DFT results

According to HSE06, a pair made of a substitutional Cd impurity at the Ga site and a native Ga interstitial in α-GaN (charge +1, spin 1/2, about Cs symmetry, nucleus: Ga with 3 N at 1.93 to 2.02 Å, 1 Cd at 2.43 Å and 5 Ga at 2.46 to 2.60 Å, part of the defect and with the most spin) (remark: this charge is never the stable one; the isotropic part lacks core polarization) has a ⁶⁹Ga isotropic hyperfine coupling of 4251 MHz and a b(⁶⁹Ga) (axial hf term, A∥ = a + 2b) of 63.7 MHz.